Calculated properties

## CdI2-type HfS2, Ba_Hf defect
r2SCAN+rVV10 results
nearest-neighbour distance dNN of Ba (neighbour: S), charge -2: 2.86 angstrom
barium displacement from the lattice site in the -2 charge state: 0.14 angstrom